Computed values

r²SCAN+rVV10 gives SbEt3 adsorbed on hydroxylated α-Al2O3(0001), with 15.3 bridging OH per nm² (adsorbed without dissociation, 0.73/nm²) a deformation energy of the surface of 0.03 eV, a deformation energy of the adsorbate of 0.03 eV, an interaction energy of the deformed adsorbate and surface of -0.77 eV and a nonlocal dispersion term of the adsorption energy of -0.43 eV.